[DFT (r2SCAN)] Ti₄NbC₃N₂ (R3̄m): bare conduction-electron plasma energy E_p = 5.20 eV, smallest principal Drude plasma energy ħω_p = 3.89 eV, lowest plasmon frequency = 12.58 eV, solar absorptance of an opaque sample = 45 %, light transmittance τ_v of a 10 nm layer = 51 %, spectral width of the indefinite-permittivity range = 0.00 eV
[r2SCAN+rVV10] La₄FeBi₂ (I4/mmm): ⟨ε_2^inter⟩ (800–2500 nm) = 19
[DFT (r2SCAN)] Sc₄GeSiN (Cmcm): germanium electric field gradient (V_zz) = -3.99 ×10²¹ V/m², Ge quadrupolar asymmetry parameter η_Q = 0.01, Ge quadrupolar coupling magnitude = 18.9 MHz, highest Ge NQR frequency = 3.15 MHz, silicon electric field gradient (V_zz) = -1.58 ×10²¹ V/m², Si quadrupolar asymmetry parameter η_Q = 0.03
[r2SCAN+rVV10] Rb(O2)4 (C2/m): shortest O–O bond length = 1.22 Å, shortest Rb–O bond length = 2.94 Å
[DFT (r2SCAN)] Mg₃Pd₂In (P4/mmm): real permittivity ε′ at 633 nm = -22, ε_2 at 633 nm = 16
[DFT (r2SCAN)] Pb₂ZrTiO₆ (R3m): modulus of elasticity in shear = 33.1 GPa, elastic modulus = 91.5 GPa, negative ratio of transverse to axial strain = 0.38, mass density = 7.97 g/cm^3, B = 129 GPa, A^U = 8.3; vs experimental value: PbZr0.5Ti0.5O3 (alloy): shear modulus = 30 GPa (ceramic, sample possibly porous), bulk modulus = 76 GPa (ceramic, sample possibly porous)
[DFT (r2SCAN)] HfCoPdGa (F4̄3m): lightness in the CIE L*a*b* color space = 73, a* = -4, b* = 3, chroma (C*_ab) = 5
[DFT (r2SCAN)] Hf₂TiC₂ (C2/m): elastic constant C46 = 3.6 GPa
[DFT (r2SCAN)] Ti₂Ni₉Ge (P4/mmm) (remark: metallic, and in good metals electrons carry most of the heat): Pugh's ratio B/G = 2.03, longitudinal sound velocity = 6.44 km/s, speed of sound (transverse waves) = 3.51 km/s, v_m = 3.92 km/s, characteristic Debye temperature Θ = 520 K, κ_min = 1.5 W/m·K
[r2SCAN+U] HgCrF5 (C2/c): ΔE_f = -2.4 eV atom⁻¹
[r2SCAN+rVV10] RbPmTe2 (R-3m): ΔE_f = -1.7 eV atom⁻¹
[hybrid DFT (HSE06)] Pd₂RhSb (F4̄3m): calculated VBM–CBM gap = 0.0 eV
[DFT (r2SCAN)] Mg₆PtIn (R3̄m): orbital-resolved DOS at E_F for Pt 5d (eV⁻¹ per Pt atom) = 0.13, orbital-resolved DOS at E_F for In 5s (eV⁻¹ per In atom) = 0.070, orbital-resolved DOS at E_F for In 5p (eV⁻¹ per In atom) = 0.39
[DFT (r2SCAN)] Ti₆PtBi₂ (P6̄2m): B_0 = 106 GPa
[r2SCAN+rVV10] SrAu₂SnS₄ (I222): rate of change of the band gap with pressure = -182 meV/GPa, calculated bandgap volume deformation potential α_V = 5.73 eV, calculated a_V (lowest direct gap) = 5.10 eV, B = 31.5 GPa
[r2SCAN shifted to the HSE06 gap] BaRhSbO6 (P312): n_o(589 nm) = 1.65, RI at 589 nm (along c) = 2.39